First-principles data

structural model 3 of the Si(001)/SiO2 interface, Si dangling bond (backed by three Si, a centre of the Pb family) with added OH near the interface, 0.9 Å into the Si from interface 1 by HSE06 (remark: one site in one model; one charge is only metastable; a lower structure may be missing; the passivant also bonds to other atoms; its rebonding leaves an atom further out short of a bond; its depth differs with its charge; this method missed its lab check) → +2/+1 CTL with respect to the VBM of Si -0.11 eV
H_i in the interfacial region of HfSiO4 on Si(001), 6.8 Å into the amorphous HfSiO4 from interface 1, the upper (001) face of Si against HfSiO4, bonded to 1 O at charge +1, bonded to 1 Hf at charge -1 by r²SCAN (remark: one site in one model; the same calculation in HSE06 missed its lab check) → +1/-1 CTL with respect to the VBM of Si 0.61 eV
interstitial H near the interfaces of the ZrO2/SiO2 stack on Si(001), 0.7 Å into the amorphous SiO2 from interface 2, the first interface of SiO2 with ZrO2, bonded to 1 O at charge +1, bonded to 1 Zr at charge -1 by r²SCAN (remark: one site in one model; its depth differs with its charge; the same calculation in HSE06 missed its lab check) → +1/-1 CTL with respect to the VBM of Si 0.32 eV
a Si vacancy with added H near the interface of Si4O5N2 on Si(001), 3.4 Å into the Si from interface 1 by TASK (remark: one site in one model; one charge is only metastable; the same calculation in HSE06 missed its lab check) → +1/0 CTL with respect to the VBM of Si -0.16 eV, -1/-2 CTL with respect to the VBM of Si 1.20 eV
an N vacancy with added H and F near the interface of Si3N4 on Si(001), 0.1 Å into the Si from interface 1 by HISS (remark: one site in one model; the same calculation in HSE06 missed its lab check) → +1/0 CTL with respect to the VBM of Si 0.83 eV